Computed values

* ordered RbLiSe$_{0.5}$Te$_{0.5}$ (P4mm): PBEsol elastic constant C13 14.58 GPa, elastic constant C33 32.87 GPa, elastic constant C44 10.05 GPa, Poisson's ratio (Hill average) 0.254, longitudinal speed of sound in a polycrystal 3.193 km/s, transverse speed of sound in a polycrystal 1.834 km/s
* NaRhSe$_2$ (R3m): PBEsol elastic constant C13 37.53 GPa, elastic constant C33 72.68 GPa, elastic constant C44 13.28 GPa, Poisson's ratio (Hill average) 0.330, longitudinal speed of sound in a polycrystal 3.942 km/s, transverse speed of sound in a polycrystal 1.985 km/s
* PdAu2In (P4/mmm): PBEsol elastic constant C13 144.8 GPa, elastic constant C33 183.1 GPa, elastic constant C44 43.59 GPa, Poisson's ratio (Hill average) 0.407, longitudinal speed of sound in a polycrystal 3.629 km/s, transverse speed of sound in a polycrystal 1.440 km/s
* HgMgS2 (P3m1): LDA elastic constant C13 47.00 GPa, elastic constant C33 94.66 GPa, elastic constant C44 13.85 GPa, Poisson's ratio (Hill average) 0.381, longitudinal speed of sound in a polycrystal 4.063 km/s, transverse speed of sound in a polycrystal 1.779 km/s
* NaScS$_2$ (P$\bar{3}$m1): PBEsol elastic constant C13 21.24 GPa, elastic constant C33 102.8 GPa, elastic constant C44 24.58 GPa, Poisson's ratio (Hill average) 0.245, longitudinal speed of sound in a polycrystal 6.017 km/s, transverse speed of sound in a polycrystal 3.498 km/s
* BaCa$_2$Y (P4/mmm): PBEsol elastic constant C13 16.24 GPa, elastic constant C33 20.39 GPa, elastic constant C44 18.70 GPa, Drude plasma energy (mean over directions) 2.055 eV, Drude plasma energy (in the basal plane) 2.313 eV, Drude plasma energy (along c) 1.401 eV
* ZrRh$_2$Ag (P4/mmm): HSE06 elastic constant C13 159.0 GPa, elastic constant C33 281.2 GPa, elastic constant C44 109.9 GPa, Poisson's ratio (Hill average) 0.301, longitudinal speed of sound in a polycrystal 5.363 km/s, transverse speed of sound in a polycrystal 2.860 km/s
* K$_2$NaAuO (P4/mmm): PBEsol elastic constant C13 12.48 GPa, elastic constant C33 57.98 GPa, elastic constant C44 13.71 GPa, Poisson's ratio (Hill average) 0.249, longitudinal speed of sound in a polycrystal 3.246 km/s, transverse speed of sound in a polycrystal 1.875 km/s